Calculated properties

Compound  Case  Method  Remark  Lasting change in total energy on going from the undisturbed target and free incident particle to the relaxed target plus any departed particles at rest [eV]
Si(100)-(2×1) surface with all dimers doubly occupied by F (one per dimer atom)  one impact of a neutral 25 eV Ar atom, incident along the normal, aimed at a point 0.1 Å from the highest atom, which is F, on a line that passes 0.11 Å from F 1.5 Å above the top and 0.60 Å from Si at the top, slab at 0 K  r²SCAN+rVV10 on r²SCAN geometries  not checked against measurements; one trajectory, not a mean  3.07